{"compound": "tetragonal La2 N1 Sb1 Sr1", "space_group": "P4/mmm", "method": "r2SCAN+rVV10", "permittivity at 633 nm (ε1)": 0.12, "permittivity at 633 nm (ε2)": 2.9}
{"compound": "cubic Al12 Rh1 Sc4", "space_group": "Im-3m", "method": "DFT-r2SCAN", "permittivity at 633 nm (ε1)": 3.1, "permittivity at 633 nm (ε2)": 26}
{"compound": "Mg7Pd2Zn", "space_group": "P3m1", "method": "DFT-r2SCAN", "permittivity at 633 nm (ε1)": -16, "permittivity at 633 nm (ε2)": 18}
{"compound": "tetragonal Ca1 Ir1 P2 Ru1", "space_group": "I-4m2", "method": "DFT-r2SCAN", "permittivity at 633 nm (ε1)": 5.8, "permittivity at 633 nm (ε2)": 18}
{"compound": "tetragonal Ag1 Cr1 Ti1", "space_group": "P4/nmm", "method": "DFT-r2SCAN", "permittivity at 633 nm (ε1)": -3.1, "permittivity at 633 nm (ε2)": 25}
{"compound": "La3Ag5Zn6", "space_group": "Immm", "method": "DFT-r2SCAN", "permittivity at 633 nm (ε1)": -12, "permittivity at 633 nm (ε2)": 17}
{"compound": "orthorhombic C1 O1 Sc2", "space_group": "Pmmn", "method": "DFT-r2SCAN", "permittivity at 633 nm (ε1)": 7.8, "permittivity at 633 nm (ε2)": 8.3}
{"compound": "cubic Mo1 Nb1 V1 W1", "space_group": "F-43m", "method": "DFT-r2SCAN", "permittivity at 633 nm (ε1)": -0.89, "permittivity at 633 nm (ε2)": 27}
{"compound": "hexagonal Ir2 Pt1 Y3 Zn3", "space_group": "P-62m", "method": "DFT-r2SCAN", "permittivity at 633 nm (ε1)": -7.7, "permittivity at 633 nm (ε2)": 19}
{"compound": "orthorhombic Au10 Ca1 Pt2", "space_group": "Fmmm", "method": "DFT-r2SCAN", "permittivity at 633 nm (ε1)": -6.6, "permittivity at 633 nm (ε2)": 18}
{"compound": "tetragonal La1 Sr1 Zn2", "space_group": "P4/mmm", "method": "DFT-r2SCAN", "permittivity at 633 nm (ε1)": -7.5, "permittivity at 633 nm (ε2)": 18}
{"compound": "hexagonal Li1 Mg1 Tl1", "space_group": "P6_3/mmc", "method": "DFT-r2SCAN", "permittivity at 633 nm (ε1)": -16, "permittivity at 633 nm (ε2)": 12}
{"compound": "hexagonal Si3 Ti1 Y1", "space_group": "P6_3/mmc", "method": "DFT-r2SCAN", "permittivity at 633 nm (ε1)": 7.2, "permittivity at 633 nm (ε2)": 18}
{"compound": "orthorhombic Ag1 Cu5", "space_group": "Cmmm", "method": "DFT-r2SCAN", "permittivity at 633 nm (ε1)": -10, "permittivity at 633 nm (ε2)": 7.2}
{"compound": "AuSn4As2", "space_group": "P-1", "method": "r2SCAN+rVV10", "permittivity at 633 nm (ε1)": -11, "permittivity at 633 nm (ε2)": 26}
{"compound": "orthorhombic Cu2 P4 Sr1", "space_group": "Fddd", "method": "DFT-r2SCAN", "permittivity at 633 nm (ε1)": 16, "permittivity at 633 nm (ε2)": 7.5}
{"compound": "Ca2CuN2", "space_group": "I4/mmm", "method": "DFT-r2SCAN", "permittivity at 633 nm (ε1)": 3.7, "permittivity at 633 nm (ε2)": 1.5}
{"compound": "tetragonal Ca2 Ir3 Ni1 Sb4", "space_group": "P-4m2", "method": "DFT-r2SCAN", "permittivity at 633 nm (ε1)": -3.2, "permittivity at 633 nm (ε2)": 10}
{"compound": "hexagonal Al1 Cu1 Hf1", "space_group": "P-6m2", "method": "DFT-r2SCAN", "permittivity at 633 nm (ε1)": -1.3, "permittivity at 633 nm (ε2)": 15}
{"compound": "tetragonal Cr1 Ir5 P1", "space_group": "P4/mmm", "method": "DFT-r2SCAN", "permittivity at 633 nm (ε1)": -6.1, "permittivity at 633 nm (ε2)": 29}
{"compound": "LaIrSn5", "space_group": "P4/mmm", "method": "DFT-r2SCAN", "permittivity at 633 nm (ε1)": 0.24, "permittivity at 633 nm (ε2)": 28}
{"compound": "orthorhombic Ag3 Al1 Zn2", "space_group": "Cmmm", "method": "DFT-r2SCAN", "permittivity at 633 nm (ε1)": -7.5, "permittivity at 633 nm (ε2)": 20}
{"compound": "hexagonal Ga2 Ir1 Zr6", "space_group": "P-62m", "method": "DFT-r2SCAN", "permittivity at 633 nm (ε1)": 2.0, "permittivity at 633 nm (ε2)": 20}
{"compound": "tetragonal Pd1 Rh1 Si2 Y1", "space_group": "I-4m2", "method": "DFT-r2SCAN", "permittivity at 633 nm (ε1)": -6.4, "permittivity at 633 nm (ε2)": 14}